crystal & symmetry & system & functional & result \\
\hline
Ba3Fe2SnO9 & P4/mmm & Al substituting for Fe, 1 in 4 & DFT (r2SCAN) & DOS within ~0.4 eV of EF 0.115 states/eV per atom; electron spin polarization in an energy window around EF 8.23 %; total magnetization of the cell 11 Bohr magnetons; maximum site-projected spin moment 3.591 Bohr magnetons \\
wurtzite aluminium arsenide & P63mc & - & DFT-PBEsol & hole effective mass mh* harmonically averaged over directions 0.290 m_e; median optical transition energy 4.201 eV \\